Bi<sub>3</sub>SbSe<sub>6</sub>, 2D sheet; DFT-r2SCAN; theoretical E<sub>g</sub> 1.02 eV